Calculated properties

W (space group #229), iodine atoms randomly occupying tungsten lattice sites, 3.0 per 100 lattice sites
functional: DFT (PBEsol)
root-mean-square displacement of the atoms from their lattice sites: 0.04 Å
largest principal strain against the perfect crystal at equal volume (in any cell, uncertain by up to 2 points): 0.1 %